Computed values

crystal; space group; method; volume [Å³ per atom]
Sr2PN3; #64; r²SCAN; 14.4